Calculated properties

crystal  symmetry  system  theory  mean atomic volume [Å³/atom]
GaAl3N4  C2/m  at 4 GPa  PET-OMat-S (machine-learned potential)  8.6
GaAlP₂  #12  -  r2SCAN  20.7
LaCo₂NiC  #123  -  MS-PBEl  12.7
SrRhSi₆  #123  -  WC  17.1
LaRu₂SiAs  #107  +0.5% biaxial strain in the (001) plane  MS-B86bl  18.1
CsCl-type CaPd  #221  -  HSE06  22.2
YMn₂O₆  #162  -  HSE06  11.2
K₂EuCdBiSb  #24  -  r2SCAN  37.0